DFT results

formula	system	theory	remark	⁶⁷Zn quadrupole coupling constant (C_Q) [MHz]
amorphous InGaZnO4 cooled from the melt at 3 K/ps	Zn atom (bonded to 4 O at 1.88 to 2.09 Å), sample 7, generated by quenching, no defect introduced	r2SCAN with semicore states	such values missed their lab check; a learned potential made the glass	23.7